We ran r2SCAN+rVV10 on I₂Pb₃S₂ (No. 166) and found that its volume is 32.3 Å³/atom.